{"formula": "PbIn2CaI3Br3", "sg": "P1, #1", "xc": "PBEsol", "B0 [GPa]": 17}
{"formula": "SnGe2SiO8", "sg": "C2/m, #12", "xc": "PBEsol", "B0 [GPa]": 229}
{"formula": "Au2In7Sn", "sg": "P1", "xc": "PET-OMat-S (machine-learned potential)", "B0 [GPa]": 48}
{"formula": "ZnCd4SeTe4", "sg": "I-4m2, #119", "xc": "PBEsol", "B0 [GPa]": 45}